First-principles data

formula  symmetry  case  theory  remark  result
orthorhombic Nb3SiN  Cmcm, orthorhombic  neutral missing nitrogen atom, cell size N_atoms = 30  DFT-HSE06  -  electronic density of states near the Fermi level (within about 0.4 eV) 0.351 states/eV per atom
Sr2MgZn  R3m  (11-20) surface, 7.1 Å film  DFT-r2SCAN  -  E_surf 0.5 J/m2
Zn7S6Te  P1  P substituting for S (site 5 of 6), 1 in 12  TASK  doubtful  calculated largest spacing between adjacent energy levels near the Fermi level 2.770 eV
tetragonal SnGe5N8  I-4, tetragonal  neutral missing germanium atom (site 2 of 2), 28-atom supercell, referenced to the pure elements  DFT-HSE06  doubtful: it includes the strain energy of another functional's geometry  ΔEf 7.8 eV